According to LAK on r2SCAN geometries, an O atom (bonded to 2 In, 1 Ga and 1 Zn; 3.93 Å from the defect) at interstitial H (charge +1; as a hydroxyl; nearest metals Zn at 2.4 Å, Zn at 2.4 Å, In at 2.5 Å, In at 2.6 Å and In at 2.7 Å) in amorphous InGaZnO_x (In/Ga/Zn molar ratio 2/1/3) (remark: such values missed their lab check; a learned potential made the glass) has a ¹⁷O quadrupolar coupling constant C_Q of -2.18 MHz.
According to HISS, the vacancy–hydrogen complex (V(Si)–H(i)) in low quartz (silica) (net spin 1 μB at charge -2 and 0 μB at charge -3, in a metastable form at charge -3) (remark: one charge is never the lowest (negative U); an unsure charge correction; this method missed its lab check) has a (-2/-3) thermodynamic transition level above the valence band edge of 6.33 eV and a (-2/-3) thermodynamic transition level below the conduction band edge of 2.64 eV.
According to RPBE on r2SCAN geometries, iron diffusion by exchange with a vacancy in hexagonal tantalum nitride (P-62m, #189) (on Ta's site, paired with a vacancy of Ta) (remark: not checked against measurements; activation energies built on it missed their lab check) has an activation energy for migration in the [001] direction of 3.43 eV, an upper-bound migration barrier for diffusion in the (001) plane of 4.02 eV, an upper bound on the migration barrier for three-dimensional diffusion of 4.45 eV and an energy of the highest solute–vacancy exchange transition state above the lowest-energy solute–vacancy pair of 2.50 eV.
At the HISS level, a Ga dangling bond (backed by three N) with Si in place of the Ga near the interface of SiO2 on GaN(1-100) (0.6 Å into the GaN from interface 1) (remark: one site in one model; shallow levels aren't counted) shows a stable charge state q at EF = EV (GaN) of 2 e and a stable charge state for the Fermi level at the GaN conduction band minimum of 0.00 e.
At the DFT-r2SCAN level, a gallium-on-gold substitution (GaAu) in cubic purple plague (Fm-3m, #225) shows a Bader charge on Ga of -2.55 e, a μ(Ga) of 0 μB, an Ω_rel of -0.1 Å3 and a shortest Ga-Al interatomic distance of 2.64 Å.
At the rev-vdW-DF2 level, the reaction WF6* + H* → WF5* + HF* on W(110) (remark: this method puts whole depositions too far uphill; an adsorbed state has a lower form, perhaps behind a barrier) shows a ΔE of reaction with adsorbates at infinite separation of -0.37 eV.
At the LAK on r2SCAN geometries level, a Ga atom (bonded to 4 O; to 5 O without the defect; 2.31 Å from the defect) at an O vacancy with one H 3.1 Å away (charge -1; as H on metal; the missing O was bonded to 3 Ga; the metals nearest to the vacant site are Ga at 1.6 Å, Ga at 2.3 Å, Ga at 2.6 Å, Ga at 3.0 Å and Zn at 3.2 Å) in amorphous InGaZnO_x (In/Ga/Zn molar ratio 1/4/1) (remark: such values missed their lab check; a learned potential made the glass; it may ionize in a larger cell; metals trap two of the electrons, and in HSE06 such forms are almost never as stable as charge +1; includes a lasting rearrangement of the glass) shows a ⁷¹Ga quadrupolar coupling constant C_Q of 22.0 MHz.
According to optB86b-vdW on r2SCAN geometries, beryllium diffusion by exchange with a vacancy in hexagonal hafnium (P6_3/mmc, #194) (on Hf's site, paired with a vacancy of Hf) (remark: not checked against measurements) has an activation energy for migration within the (001) plane of 0.80 eV, an upper bound on the migration barrier for three-dimensional diffusion of 0.91 eV, an energy of the highest solute–vacancy exchange transition state above the lowest-energy solute–vacancy pair of 0.80 eV and a solute–vacancy binding enthalpy at 0 K (positive when the pair is bound) of -0.02 eV.
According to RPBE, an individual Cr atom on the (111) surface of Ag (remark: the same calculation in r2SCAN+rVV10 missed its lab check on barriers) has a minimum activation energy for surface diffusion by hopping of 0.035 eV.
According to r2SCAN on r2SCAN+rVV10 geometries, an O atom (bonded to C and Si) of intact adsorbed (3-aminopropyl)triethoxysilane on bare Mo(110) (coverage 0.65 per nm²) (remark: the hole is probably overscreened in this small cell; a charge-transfer final state, so the main line may lie higher) has an atoms-in-molecules (AIM) charge on O with the core vacancy present and its charge counted of -0.80 e and a gain in QTAIM electron population of the adsorbate due to the core hole (exaggerates the charge transfer) of 0.52.
At the r2SCAN on HSE06 geometries level, the carbon interstitial (C(i)) in monoclinic gallium oxide (charge +1, spin 1/2, about C1 symmetry, nucleus: O with 1 C at 1.40 Å and 2 Ga at 1.93 to 2.10 Å, 1.4 Å from the atom with the most spin) (remark: this charge is never the stable one; the sign means little, as η is near 1) shows an electric quadrupole interaction constant eQV_zz/h of O-17 of -6.88 MHz.
At the LAK on r2SCAN geometries level, an In atom (bonded to 5 O and 1 H; to 6 O without the defect; 2.04 Å from the defect) at an O vacancy holding one H (charge +1; as H on metal; the missing O was bonded to 4 In; nearest metals In at 2.0 Å, In at 2.0 Å, In at 2.3 Å, In at 3.6 Å and In at 3.6 Å) in amorphous In-Ga-Zn oxide (In:Ga:Zn = 5:1:3) (remark: such values missed their lab check, which had only other elements; a learned potential made the glass) shows a quadrupole coupling constant C_Q of ¹¹⁵In of -171 MHz.
According to LAK on r2SCAN geometries, an In atom (neighbours O at 2.04, 2.07, 2.13 and 2.15 Å; nearest metal Zn at 3.14 Å; 2.51 Å from the defect) at an O vacancy with one H 4.2 Å away (charge 0; as H on metal; the missing O was bonded to 1 In and 2 Ga; the metals nearest to the vacant site are In at 1.9 Å, Zn at 2.0 Å, In at 2.4 Å, In at 2.5 Å and Ga at 3.4 Å) in amorphous InGaZnO_x (In/Ga/Zn molar ratio 4/1/1) (remark: not checked against measurements; a learned potential made the glass; the structure isn't a minimum in HSE06; the isotropic part lacks core polarization; this form is never the stable one in HSE06) has a ¹¹⁵In isotropic hyperfine coupling constant of -70.4 MHz, a ¹¹⁵In hyperfine coupling tensor principal component (smallest in magnitude) of -59.1 MHz, a ¹¹⁵In hyperfine coupling tensor principal component (intermediate in magnitude) of -74.2 MHz and a ¹¹⁵In HFCC (largest-magnitude principal component) of -77.8 MHz.
At the DD-PBE0 on HSE06 geometries level, the germanium–vacancy complex (GeC–VC) in diamond (carbon) (charge -1, spin 1/2, about C2h symmetry, nucleus: C with 4 C at 1.53 to 1.56 Å, 1.53 Å from the atom with the most spin, mean of 4 alike) shows an A_iso(¹³C) of -6.30 MHz, an axial component b of the carbon-13 hyperfine tensor (A∥ = a + 2b) of 0.53 MHz and a site spin magnetisation (Voronoi-cell integration) of -0.001 electrons.
According to HSE06 on r2SCAN geometries, a Ga atom (neighbours O at 1.82, 1.93, 2.00 and 2.15 Å; H at 1.62 Å; nearest metal In at 2.92 Å; 1.62 Å from the defect) at an O vacancy holding one H (charge +1; as H on metal; the missing O was bonded to 2 In, 1 Ga and 1 Zn; nearest metals Ga at 1.8 Å, Zn at 2.1 Å, In at 2.2 Å, In at 2.5 Å and In at 3.4 Å) in amorphous In-Ga-Zn oxide (In:Ga:Zn = 3:2:1) (remark: such values missed their lab check; a learned potential made the glass) has a ⁷¹Ga quadrupolar coupling constant C_Q of -30.4 MHz and an asymmetry parameter η of the electric field gradient tensor of 0.17.
According to DFT-r2SCAN, a Ga atom (bonded to 4 O; 3.75 Å from the defect) at an O vacancy with one H 3.1 Å away (charge -1; as H on metal; the missing O was bonded to 2 Ga and 1 Zn; the metals nearest to the vacant site are In at 1.8 Å, Zn at 2.1 Å, Ga at 2.7 Å, In at 3.0 Å and Ga at 3.1 Å) in amorphous In-Ga-Zn oxide (In:Ga:Zn = 1:1:2) (remark: such values missed their lab check; a learned potential made the glass; it may ionize in a larger cell; metals trap two of the electrons, and in HSE06 such forms are almost never as stable as charge +1; the sign means little, as η is near 1) has a ⁷¹Ga quadrupolar coupling constant C_Q of 16.8 MHz and an asymmetry parameter η of the electric field gradient tensor of 0.92.